## half-Heusler LuNiSb (F-43m), at 8 GPa
r2SCAN results
remark: without LO-TO splitting
highest zone-center phonon: 216 cm⁻¹

## La$_2$YO$_3$ (P$\bar{3}$m1), +1.2% biaxial strain in the (0001) plane
PBEsol results
remark: without LO-TO splitting
highest zone-center phonon: 368 cm⁻¹

## Co$_7$Ga (Fm$\bar{3}$m)
r2SCAN results
remark: without LO-TO splitting
highest zone-center phonon: 303 cm⁻¹

## AuIrO$_2$ (P6$_3$/mmc), on the lattice of AuAlO2
r2SCAN results
remark: doubtful: two programs disagree under PBEsol; without LO-TO splitting
highest zone-center phonon: 778 cm⁻¹